{"compound": "(1 0 0)-oriented C15 EuPt2 surface", "system": "Eu-terminated, with 2 Pt beneath", "method": "DFT (r2SCAN)", "workfunction [eV]": 2.57}
{"compound": "Ti6Ge5", "space_group": "Ibam", "system": "(010) surface, ending in Ti over Ge", "method": "DFT (r2SCAN)", "workfunction [eV]": 3.92}